Simulation summary

compound	case	functional	remark	result
amorphous In-Ga-O with In:Ga = 1:1	In atom (bonded to 5 O at 2.01 to 2.45 Å), defect-free, melt-quenched sample 7	r²SCAN with semicore states	such values missed their lab check, which had only other elements; a learned potential made the glass	¹¹⁵In quadrupolar coupling constant C_Q -304 MHz
amorphous In-Ga-Zn oxide (In:Ga:Zn = 5:1:6)	In atom (bonded to 5 O; 3.37 Å from the defect) at interstitial H (charge -1; as H on metal; nearest metals Zn at 1.7 Å, Zn at 1.8 Å, Zn at 2.9 Å, Zn at 2.9 Å and In at 3.1 Å)	LAK on r²SCAN geometries	such values missed their lab check, which had only other elements; a learned potential made the glass; usually not the lowest form at this charge; the sign means little, as η is near 1	¹¹⁵In quadrupolar coupling constant C_Q 188 MHz
a-InGaZnO (In:Ga:Zn = 2:3:1)	In atom (bonded to 6 O; 3.78 Å from the defect) at an O vacancy with one H 2.9 Å away (charge -1; as H on metal; the missing O was bonded to 1 In and 2 Ga; the metals nearest to the vacant site are Ga at 1.4 Å, Ga at 1.6 Å, In at 2.2 Å, Ga at 2.8 Å and Ga at 3.5 Å)	DFT-r2SCAN	such values missed their lab check, which had only other elements; a learned potential made the glass; metals trap two of the electrons, and in HSE06 such forms are almost never as stable as charge +1	¹¹⁵In quadrupolar coupling constant C_Q -221 MHz; η (EFG) 0.78
a-InGaZnO (In:Ga:Zn = 2:1:3)	In atom (bonded to 6 O at 2.12 to 2.30 Å) (the lower in coupling of 2 such), defect-free, melt-quenched sample 3	r²SCAN with semicore states	such values missed their lab check, which had only other elements; a learned potential made the glass	¹¹⁵In quadrupolar coupling constant C_Q 182 MHz
amorphous In-Zn-O with In:Zn = 2:1	In atom (bonded to 5 O and 1 H; to 6 O without the defect; 1.85 Å from the defect) at an O vacancy with one H 4.4 Å away (charge -1; as H on metal; the missing O was bonded to 2 In and 2 Zn; the metals nearest to the vacant site are In at 1.8 Å, In at 2.0 Å, Zn at 2.2 Å, Zn at 3.2 Å and In at 3.5 Å)	LAK on r²SCAN geometries	such values missed their lab check, which had only other elements; a learned potential made the glass; the structure isn't a minimum in HSE06; it may ionize in a larger cell; metals trap two of the electrons, and in HSE06 such forms are almost never as stable as charge +1	¹¹⁵In quadrupolar coupling constant C_Q 157 MHz
amorphous In-Ga-Zn oxide (In:Ga:Zn = 3:2:1)	In atom (bonded to 5 O at 2.10 to 2.39 Å), defect-free, quenched sample 8	r²SCAN with semicore states	such values missed their lab check, which had only other elements; a learned potential made the glass	¹¹⁵In quadrupolar coupling constant C_Q 170 MHz
In2O3 with an amorphous structure	In atom (bonded to 5 O at 2.04 to 2.22 Å), defect-free, melt-quenched sample 7	LAK on r²SCAN geometries	such values missed their lab check, which had only other elements; a learned potential made the glass	¹¹⁵In quadrupolar coupling constant C_Q -166 MHz
a-InGaZnO (In:Ga:Zn = 3:1:1)	In atom (bonded to 5 O; to 6 O without the defect; 2.41 Å from the defect) at an O vacancy holding one H (charge +1; as H on metal; the missing O was bonded to 3 In and 1 Zn; nearest metals In at 2.1 Å, In at 2.2 Å, Zn at 2.2 Å, In at 2.4 Å and Ga at 2.9 Å)	DFT-r2SCAN	such values missed their lab check, which had only other elements; a learned potential made the glass	¹¹⁵In quadrupolar coupling constant C_Q -222 MHz; η (EFG) 0.48
amorphous In-Ga oxide (In:Ga = 2:1)	In atom (bonded to 5 O and 2 H; to 6 O without the defect; 2.04 Å from the defect) at an O vacancy holding two H (charge 0; as two H on metals; the missing O was bonded to 2 In and 2 Ga; nearest metals In at 1.9 Å, Ga at 2.1 Å, In at 2.1 Å, Ga at 2.9 Å and Ga at 3.4 Å)	LAK on r²SCAN geometries	such values missed their lab check, which had only other elements; a learned potential made the glass; includes a lasting rearrangement of the glass	¹¹⁵In quadrupolar coupling constant C_Q 189 MHz
amorphous In-Ga-Zn oxide (In:Ga:Zn = 1:2:1)	In atom (bonded to 6 O; 3.96 Å from the defect) at an O vacancy with one H 3.9 Å away (charge -1; as H on metal; the missing O was bonded to 1 In and 2 Ga; the metals nearest to the vacant site are In at 1.4 Å, Ga at 1.7 Å, Zn at 2.2 Å, Ga at 2.8 Å and Zn at 3.6 Å)	DFT-r2SCAN	such values missed their lab check, which had only other elements; a learned potential made the glass; metals trap two of the electrons, and in HSE06 such forms are almost never as stable as charge +1	¹¹⁵In quadrupolar coupling constant C_Q -150 MHz; η (EFG) 0.38
amorphous In-Zn-O with In:Zn = 1:1	In atom (bonded to 5 O; to 6 O without the defect; 2.06 Å from the defect) at an O vacancy (charge 0; the missing O was bonded to 2 In and 2 Zn; nearest metals Zn at 1.7 Å, In at 1.8 Å, In at 2.1 Å, Zn at 2.3 Å and Zn at 3.0 Å)	DFT-r2SCAN	such values missed their lab check, which had only other elements; a learned potential made the glass; the sign means little, as η is near 1	¹¹⁵In quadrupolar coupling constant C_Q -118 MHz; η (EFG) 0.93
amorphous In-Zn-O with In:Zn = 5:1	In atom (neighbours O at 2.06, 2.11, 2.13 and 2.17 Å; H at 1.89 Å; nearest metal Zn at 2.99 Å; 1.89 Å from the defect) at an O vacancy holding one H (charge +1; as H on metal; the missing O was bonded to 3 In and 1 Zn; nearest metals In at 2.1 Å, In at 2.2 Å, In at 2.6 Å, Zn at 3.3 Å and In at 3.4 Å)	HSE06 on r²SCAN geometries	such values missed their lab check, which had only other elements; a learned potential made the glass	¹¹⁵In quadrupolar coupling constant C_Q 254 MHz; η (EFG) 0.37